We ran PBEsol on HSE06 geometries on a Lu–Si defect pair (LuHf–SiHf) in monoclinic HfO2 (charge 0, spin 1/2, about C1 symmetry, nucleus: O with 3 Hf at 2.05 to 2.12 Å, 2.72 Å from the atom with the most spin) (remark: a lower, rearranged state exists) and found that its ¹⁷O isotropic hyperfine coupling constant is -2.62 MHz, its ¹⁷O dipolar hyperfine coupling T (A∥ = a_iso + 2T) is -3.65 MHz, its ¹⁷O NQCC is -0.50 MHz and its spin density integrated over the atom's Voronoi cell is 0.022 electrons.

We ran r²SCAN ΔSCF on r²SCAN+rVV10 geometries on an N atom (bonded to 2 C and Al; accepting an H bond from O; one of 3 alike) of intact adsorbed Al(NEt2)3 on silanol-terminated SiO2 (α-cristobalite, (101) face) with 4.9 single ≡Si–OH sites per nm² (at a coverage of 0.61/nm²) (remark: not checked against measurements; at best metastable, as a reacted form is lower) and found that its core-level N 1s binding-energy shift (relative to N bonded to 2 C and Al in gaseous Al(NEt2)3) is 0.04 eV, its initial-state part of the N 1s shift (relative to N bonded to 2 C and Al in gaseous Al(NEt2)3) is 0.65 eV and its final-state (screening) part of the N 1s shift (relative to N bonded to 2 C and Al in gaseous Al(NEt2)3) is -0.61 eV.

When N2H4(ads) → NH2NH(ads) + H(ads) on Ir(211) at a CH2CHCH2 precoverage of 1.8 nm⁻² (slab cell with a surface area of 1.09 nm²) is calculated with optB88-vdW//rev-vdW-DF2 (remark: the same calculation in rev-vdW-DF2 missed its lab check on clean surfaces' barriers; any barrier to entering the layer is left out), the TS energy vs. gas-phase reactant is -0.94 eV.

We ran PBEsol on rescaled r²SCAN geometries on an added fluorine atom in amorphous Ta50Si20N30 (in one cell, at the highest saddle of the easiest endless path, with nearby atoms Ta 2.11, Ta 2.17, N 2.31, N 2.37, Ta 2.40, Ta 2.48, Ta 2.65 Å away, without zero-point energy) (remark: not checked against measurements; the glass itself settled at a site, which makes this unsure; a most stable site has a host atom moved to another place, and a lower one may have been missed; for H in metallic glasses such barriers are mostly above the measured ones; a learned potential made the glass) and found that its diffusion energy barrier is 2.16 eV.

We ran r2SCAN on an O atom (bonded to 2 Ga and 1 Zn; 2.81 Å from the defect) at an O vacancy with one H 3.1 Å away (charge -1; as H on metal; the missing O was bonded to 3 Ga; the metals nearest to the vacant site are Ga at 1.6 Å, Ga at 2.3 Å, Ga at 2.6 Å, Ga at 3.0 Å and Zn at 3.2 Å) in amorphous indium gallium zinc oxide with an atomic ratio of In:Ga:Zn = 1:4:1 (remark: such values missed their lab check; a learned potential made the glass; it may ionize in a larger cell; metals trap two of the electrons, and in HSE06 such forms are almost never as stable as charge +1; includes a lasting rearrangement of the glass) and found that its ¹⁷O quadrupole coupling C_Q (eQV_zz/h) is 5.64 MHz and its quadrupole asymmetry parameter η is 0.66.

When substitutional Mg on the Al site (MgAl) in wurtzite AlN (space group P6_3mc) (total magnetic moment 1 μB for q = 0 and 0 μB for q = -1) is calculated with DD-r²SCAN (remark: from an extrapolated curve; such barriers missed their lab check, and real ones can be far lower), the classical hole-capture energy barrier from the crossing of the configuration-coordinate curves, initial charge -1 is 0.11 eV.

When a N–vacancy defect pair (NP–VGa) in cubic GaP (charge -2, spin 1/2, about C1 symmetry, nucleus: Ga with 4 P at 2.34 to 2.38 Å, 2.34 Å from the atom with the most spin) is calculated with DD-PBE0 on HSE06 geometries, the spin density integrated over the atom's Voronoi cell is 0.007 electrons.

We ran r²SCAN on HSE06 geometries on a Ca–Si defect pair (CaAl–SiAl) in alpha-Al2O3 (space group R-3c) (charge +2, spin 1, about C1 symmetry, nucleus: Ca with 6 O at 2.07 to 2.35 Å, part of the defect, 4.13 Å from the atom with the most spin) (remark: the isotropic part lacks core polarization) and found that its isotropic ⁴³Ca hyperfine coupling a is -11.4 MHz and its anisotropic ⁴³Ca hyperfine constant b (A∥ = a + 2b) is -1.65 MHz.

We ran HSE06 + one-dimensional multiphonon theory on substitutional Ti on the Ga site (TiGa) in beta-Ga2O3 (space group C2/m) (6-coordinate Ga site, mean Ga–O bond length 2.00 Å, spin-only moments 0 μB (charge +1) and 1 μB (charge 0)) (remark: other routes probably dominate; such values missed their lab check badly, and real capture can be far faster) and found that its direct non-radiative multiphonon capture cross-section for electrons at 300 K, defect initially in charge state +1 is 1.1e-15 cm², its direct non-radiative multiphonon capture cross-section for electrons at 150 K, defect initially in charge state +1 is 2.1e-15 cm², its direct non-radiative multiphonon capture cross-section for electrons at 450 K, defect initially in charge state +1 is 8.2e-16 cm², its C_n (300 K, direct multiphonon capture, defect charge q = +1 before capture) is 2.6e-08 cm³/s and its thermal activation energy of σ_n near 300 K, electron capture at q = +1 is -0.02 eV.

We ran RPBE//rev-vdW-DF2 on the reaction Ru(cymene)(chd)* → Ru(cymene)* + chd* on Ru(0001) precovered with 5.7 NH per nm² (1.59 nm² cell, chd: 1,3-cyclohexadiene, cymene: p-cymene) (remark: the barrier may be too high, as the path starts above the reactants' lowest state; the reactant is unbound in this method, so this means little) and found that its forward activation barrier from the adsorbed reactant is 3.42 eV.

When GaN (space group P63mc) doped with 1.2×10²¹ cm⁻³ Y (2.78% of the Ga sublattice) (neutral dopants in a periodic supercell, undoped r2SCAN lattice parameters, without SOC) is calculated with HSE06 on r²SCAN geometries (remark: not checked against measurements), the ratio of doped to pristine conduction band velocity where E_F would lie with one electron per dopant, corrected for the array's zone folding is 0.99, the Bloch spectral weight of the unfolded CB where E_F would lie if each dopant donated one electron is 96 %, the Y contribution to the conduction band at the energy reached by filling it with one electron per dopant is 1.2 % and the replaced-atom character of the undoped conduction band at the energy corresponding to a filling of one electron per dopant is 1.0 %.

We ran dielectric-dependent r²SCAN hybrid on r²SCAN geometries on Ni substituting for In at an undissociated screw dislocation in InP (space group F-43m) (Burgers vector 1/2⟨110⟩, line along ⟨110⟩, core structure: glide set, reconstructed with a double period, one defect per 16.7 Å of line) (remark: the same calculation in r2SCAN missed its lab check in Si) and found that its defect–dislocation interaction energy at E_F = E_g/2 above the VBM, attraction counted as positive, charge 0 at the core and -1 in bulk is 0.58 eV.

When the first TS of aqueous water attack cleaving the Si-N bond of the silicon nitride model cluster Si(OH)3-NHSiH3 (4 further explicit waters, in pure water, associative path; at this point: Si-O forms) is calculated with ωB97M-V/SMD//B3LYP-D4, the Si(central)–N(leaving) Wiberg index is 0.45, the IAO charge on the central Si atom is 1.83 e, the IAO partial charge of the leaving nitrogen atom is -0.94 e and the Si-O Wiberg bond order (forming bond) is 0.22.

When the reaction cyclo[C(CH3)(SiCl2)CHCHCHCH]* → cyclo[C(CH3)(SiCl)CHCHCHCH]* + Cl* on Si-terminated HfSi(210) (axes b < c < a) is calculated with RPBE//rev-vdW-DF2 (remark: not checked against measurements), the ΔE of reaction with adsorbates at infinite separation is -0.90 eV.

When a parallel-plate capacitor of wurtzite-type Al0.67Sc0.33N(0001) with both Pt(111) plates grounded (8 cation planes thick, ordered alloy with zigzag chains of the rarer cation, fcc Pt strained to fit the film, abrupt single-domain model, polarized from bottom to top, with one N vacancy in the layer of cation plane 3 from the bottom, one per 55 Å², neutral cell, planes counted from the interface that the polarization points away from) is calculated with r²SCAN+rVV10 (remark: not checked against measurements), the average Bader charge of the cations in cation plane 7 is 2.23 e and the average Bader charge of the cations in cation plane 8 is 2.18 e.

We ran optB88-vdW//rev-vdW-DF2 on the reaction HCOOH* → HCO* + OH* on Mo(110) precovered with 1.7 (CH3)3CN per nm² (1.75 nm² cell) (remark: not checked against measurements) and found that its ΔE of reaction with adsorbates at infinite separation is -1.50 eV.